{"compound": "Li5Al4", "space_group": "P-3m1", "system": "(11-20) surface, 8.9 Å film", "method": "PBE+D3(BJ)", "density of states within about 0.2 eV of the Fermi level [states/eV per atom]": 0.336}
{"compound": "SnGeSe2", "system": "ultrathin sheet", "method": "PBEsol", "ionization energy [eV]": 4.82}
{"compound": "AlSc2YN4", "space_group": "No. 47", "method": "r2SCANh", "remark": "doubtful: it includes the strain energy of another functional's geometry", "energy of mixing from YSc3N4 and YAl3N4 in the Pmmm structure [meV/atom]": 14.64}
{"compound": "orthorhombic GeS", "space_group": "Pnma", "system": "sheet, 1 layer", "method": "LDA", "cleavage energy [J/m²]": 0.60}
{"compound": "Ni2Co2SiGe", "space_group": "No. 6", "method": "MACE-MPA-0 (machine-learned potential)", "shear modulus (Hill average) [GPa]": 75.20, "Young's modulus (Hill average) [GPa]": 199.6, "Poisson's ratio (Hill average)": 0.327}
{"compound": "NbTaP4(010) surface", "space_group": "No. 8", "system": "6.5 Å thick film", "method": "PBEsol", "work function [eV]": 4.57}
{"compound": "MoNiP", "space_group": "P-62m", "system": "neutral P vacancy (3-fold site), 27-atom cell, from the pure elements", "method": "PET-OMAD-S (machine-learned potential)", "formation energy [eV]": 3.19}
{"compound": "InScCdO4", "space_group": "No. 160", "system": "neutral interstitial Sc, 28-atom cell, μi = μi(pure element)", "method": "PBEsol", "remark": "doubtful: it includes the strain energy of another functional's geometry", "formation energy [eV]": -2.26}
{"compound": "B2 ruthenium monosilicide", "system": "neutral Si monovacancy, 32-atom supercell", "method": "PBEsol", "mean outward shift of the defect site's first shell of neighbours [Å]": 0.051, "largest shift of a host atom [Å]": 0.084}
{"compound": "Zn3MgS2Se2", "space_group": "No. 156", "system": "Cd incorporated on the Zn sublattice (next to 4 Se), site fraction 1/12", "method": "WC", "remark": "doubtful: it includes the strain energy of another functional's geometry", "substitution energy [eV]": 0.37}
{"compound": "SnAgNa2(10-10) surface", "space_group": "No. 194", "system": "8.4 Å thick film", "method": "WC", "density of states within about 0.2 eV of the Fermi level [states/eV per atom]": 0.728}
{"compound": "CoIrPt4Ni2Si8", "space_group": "Cm", "method": "PET-OMat-S (machine-learned potential)", "bulk modulus [GPa]": 181}